When Cd_In (site 5 of 8) in ordered InP0.125As0.375Sb0.5 (Pmm2, No. 25) (x_Cd = 6.25%) is calculated with DFT (r2SCAN), the unit cell dimension a is 4.463 Å, the cell parameter along the b axis is 4.463 Å, the c-axis length is 25.14 Å, the average distance from the dopant site to its 4 nearest neighbors is 2.664 Å and the relative change in volume per atom is -0.285 %.
When Nb substituting for Mo (site 1 of 3) in HfMoN2 (P312) (1 in 9) is calculated with DFT (r2SCAN), the unit cell dimension a is 5.129 Å, the c-axis length is 5.776 Å, the average distance from the dopant site to its 6 nearest neighbors is 2.239 Å and the relative change in volume per atom is 0.536 %.
We ran DFT (r2SCAN) on Sn substituting for In in InGaAl2Sb4 (P-42m) (1 in 6) and found that its unit cell dimension a is 7.848 Å, its c-axis length is 3.180 Å, its average distance from the dopant site to its 6 nearest neighbors is 3.064 Å and its relative change in volume per atom is 0.236 %.
When Cl_S in KLiS (potassium lithium sulfide) (P6_3/mmc, No. 194) (on 1 of 8 sublattice sites) is calculated with DFT (r2SCAN), the unit cell dimension a is 4.194 Å, the c-axis length is 9.393 Å, the average distance from the dopant site to its 3 nearest neighbors is 2.586 Å and the relative change in volume per atom is 4.888 %.
We ran DFT (r2SCAN) on Ge_Si in gittinsite (CaZrSi2O7) (on 1 of 6 sublattice sites) and found that its unit cell dimension a is 6.904 Å, its cell parameter along the b axis is 8.706 Å, its c-axis length is 4.722 Å, its average distance from the dopant site to its 4 nearest neighbors is 1.750 Å and its relative change in volume per atom is 1.414 %.
We ran DFT (PBEsol) on Pd9Au2Ag (P4/mmm) and found that its unit cell dimension a is 3.916 Å and its c-axis length is 11.80 Å.
We ran DFT (r2SCAN) on Sn substituting for Si (site 5 of 7) in Si11C (Pmm2) (1 in 44) and found that its unit cell dimension a is 3.726 Å, its cell parameter along the b axis is 11.28 Å, its c-axis length is 5.276 Å, its average distance from the dopant site to its 4 nearest neighbors is 2.515 Å and its relative change in volume per atom is 1.231 %.
When Cs3Au2Br (cesium gold bromide) (P4/mmm, No. 123) is calculated with hybrid DFT (HSE06), the unit cell dimension a is 4.372 Å, the c-axis length is 13.21 Å, the ρ_calc is 5.741 g/cm^3, the mean NN distance is 3.779 Å and the minimum interatomic distance is 3.770 Å.
We ran DFT (r2SCAN) on Au4Ag7Sb (gold silver antimonide) (C2/m, No. 12) and found that its unit cell dimension a is 9.296 Å, its cell parameter along the b axis is 4.171 Å and its c-axis length is 11.85 Å.
We ran DFT (r2SCAN) on Sb_Si in Sc2AlSi2 (scandium aluminum silicide) (C2/m, No. 12) (on 1 of 12 sublattice sites) and found that its unit cell dimension a is 6.865 Å, its cell parameter along the b axis is 8.080 Å, its c-axis length is 3.940 Å, its average distance from the dopant site to its 9 nearest neighbors is 2.838 Å and its relative change in volume per atom is 2.332 %.
When TiV2NiSi2 (titanium vanadium nickel silicide) (R-3m, No. 166) is calculated with DFT (r2SCAN), the unit cell dimension a is 3.726 Å and the c-axis length is 23.23 Å.
When ordered Mg0.125Cd0.5Zn0.375S (P3m1, No. 156) is calculated with DFT (r2SCAN), the unit cell dimension a is 3.997 Å and the c-axis length is 26.39 Å.